CdPb4S3Se2 (I4/mmm, #139) (on the lattice of MgPb4S3Se2) was studied in HISS+SOC, where its calculated E_g equals 0.85 eV.